First-principles data

Task: estimate the r2SCAN meta-GGA result for orthorhombic Na₅GaO₄ in #59.
Answer: density 2.96 g/cm³, energy above competing phases -1 meV/atom and cohesive energy 3.66 eV/atom
When Na5GaO4 (orthorhombic, Pbca) is measured, the density is 3.04 g/cm³.

Q: What does r2SCAN meta-GGA give for monoclinic KLiSi₂O₅ in #8?
A: The density is 2.51 g/cm³, the energy above competing phases is 142 meV/atom and the cohesive energy is 5.55 eV/atom.

Q: What does r2SCAN meta-GGA give for orthorhombic LuBO₃ in #62?
A: The density is 7.58 g/cm³, the energy above competing phases is 90 meV/atom and the cohesive energy is 7.05 eV/atom.
In experiments on LuBO3 (phase not stated), the density is 6.9 g/cm³.

Q: What does r²SCAN+U give for NaNi3O4 in Immm?
A: The density is 5.85 g/cm³, the energy above competing phases is 23 meV/atom and the states at Fermi level is 0.04 per eV per atom.

Task: estimate the r²SCAN+U+rVV10 result for orthorhombic MgMnCl₄ in #43.
Answer: density 2.81 g/cm³ and energy above competing phases 16 meV/atom

Task: estimate the GGA-PBE result for tetragonal DyPt₂AlSi in #129.
Answer: density 11.25 g/cm³, energy above competing phases 5 meV/atom and states at Fermi level 0.57 per eV per atom

Task: estimate the r²SCAN+U result for monoclinic Rb₂CoPdF₆ in #12.
Answer: density 4.74 g/cm³ and energy above competing phases 54 meV/atom

Q: What does r²SCAN+U give for Na2MnCl4 in Pbam?
A: The density is 2.55 g/cm³ and the energy above competing phases is 8 meV/atom.
As measured, it has a density of 2.53 g/cm³ (Sr2PbO4 type, single crystal, flotation in toluene).

Task: estimate the r²SCAN+U+rVV10 result for NaFeO2 in Pna21.
Answer: density 3.43 g/cm³ and energy above competing phases 26 meV/atom
Measurements on it find a density of 3.36 g/cm³ (β, orthorhombic, calculated from X-ray cell).

Task: estimate the r2SCAN meta-GGA result for cubic Cu₃Ge in #225.
Answer: density 8.78 g/cm³, energy above competing phases 66 meV/atom, cohesive energy 3.82 eV/atom and states at Fermi level 0.22 per eV per atom

Q: What does r2SCAN meta-GGA give for Li11Bi2I5 in R3m?
A: The density is 3.64 g/cm³, the energy above competing phases is 35 meV/atom and the cohesive energy is 2.58 eV/atom.

Task: estimate the r2SCAN meta-GGA result for monoclinic Cs₃TaSnSb₄ in #4.
Answer: density 4.78 g/cm³, energy above competing phases 131 meV/atom and cohesive energy 2.95 eV/atom

Q: What does PBE+U give for hexagonal FeRhO₃ in #194?
A: The density is 6.25 g/cm³.

Q: What does r2SCAN meta-GGA give for La3HfGe2As3 in P63/mcm?
A: The density is 7.37 g/cm³, the energy above competing phases is 241 meV/atom, the cohesive energy is 4.98 eV/atom and the states at Fermi level is 0.69 per eV per atom.

Task: estimate the r2SCAN meta-GGA result for tetragonal KYCu₂O₄ in #123.
Answer: density 5.10 g/cm³, energy above competing phases 4 meV/atom and cohesive energy 4.91 eV/atom

Q: What does r2SCAN meta-GGA give for TaNF in P21/c?
A: The density is 10.39 g/cm³, the energy above competing phases is 208 meV/atom, the cohesive energy is 6.51 eV/atom and the states at Fermi level is 0.34 per eV per atom.

Q: What does GGA-PBE give for tetragonal RbAuF₄ in #140?
A: The density is 4.79 g/cm³, the energy above competing phases is -121 meV/atom and the cohesive energy is 3.21 eV/atom.
Experiment gives it a density of 5.25 g/cm³ (KBrF4 type, powder, X-ray density).

Task: estimate the r2SCAN meta-GGA result for hexagonal BaPd₃As₂ in #191.
Answer: density 8.26 g/cm³, cohesive energy 3.98 eV/atom and states at Fermi level 0.49 per eV per atom

Task: estimate the r²SCAN+rVV10 result for orthorhombic RbIrTaO₆ in #44.
Answer: density 6.80 g/cm³, energy above competing phases 27 meV/atom and cohesive energy 5.68 eV/atom

Task: estimate the r2SCAN meta-GGA result for triclinic In₄Sn₃O₁₂ in #2.
Answer: density 7.22 g/cm³, energy above competing phases 34 meV/atom and cohesive energy 4.64 eV/atom
Experimentally, In4Sn3O12 (rhombohedral, R-3) has a density of 7.303 g/cm³ (calculated X-ray density, X-ray diffraction).

Task: estimate the r2SCAN meta-GGA result for ReCo3P2 in Pmn21.
Answer: density 10.45 g/cm³, cohesive energy 5.09 eV/atom and states at Fermi level 0.203 per eV per atom

Task: estimate the r2SCAN meta-GGA result for monoclinic CaFe₂Se₄ in #15.
Answer: density 4.17 g/cm³ and cohesive energy 3.92 eV/atom

Task: estimate the r²SCAN+rVV10 result for orthorhombic SrCa₂Cl₆ in #71.
Answer: density 2.73 g/cm³, energy above competing phases 36 meV/atom and cohesive energy 4.40 eV/atom

Task: estimate the r2SCAN meta-GGA result for tetragonal KMn₂PS in #107.
Answer: density 3.22 g/cm³ and cohesive energy 3.70 eV/atom

Q: What does r2SCAN meta-GGA give for tetragonal SiO₂ in #119?
A: The density is 1.59 g/cm³, the energy above competing phases is 45 meV/atom and the cohesive energy is 6.43 eV/atom.
When SiO2 (amorphous, fused quartz) is measured, the density is 2200 kg/m³ (298 K). When SiO2 (α-quartz, P3121) is measured, the cohesive energy is 6.3861 eV per atom (0 K).

Q: What does r²SCAN+rVV10 give for monoclinic RbHf₂S₄ in #11 (spin-paired calculation)?
A: The density is 5.21 g/cm³, the cohesive energy is 5.62 eV/atom and the states at Fermi level is 0.314 per eV per atom.

Task: estimate the GGA-PBE result for GdMg8 in P-3m1.
Answer: density 2.69 g/cm³, cohesive energy 1.75 eV/atom and states at Fermi level 0.53 per eV per atom

Q: What does GGA-PBE give for Er3Pd4Sn4 in Immm?
A: The density is 9.76 g/cm³, the energy above competing phases is 60 meV/atom and the states at Fermi level is 0.68 per eV per atom.

Q: What does r2SCAN meta-GGA give for monoclinic Ti₃Ta₂N₆ in #12?
A: The density is 8.46 g/cm³, the cohesive energy is 6.93 eV/atom and the states at Fermi level is 0.348 per eV per atom.

Task: estimate the r2SCAN meta-GGA result for KScPtSn in F-43m.
Answer: density 8.02 g/cm³ and cohesive energy 3.81 eV/atom

Task: estimate the r²SCAN+rVV10 result for tetragonal Be₃N₂ in #115.
Answer: density 2.68 g/cm³ and cohesive energy 5.35 eV/atom
When Be3N2 (α, cubic, Ia-3) is measured, the density is 2.71 g/cm³ (theoretical).

Task: estimate the GGA-PBE result for orthorhombic WNiSi in #63.
Answer: density 12.06 g/cm³, energy above competing phases -41 meV/atom, cohesive energy 6.30 eV/atom and states at Fermi level 0.44 per eV per atom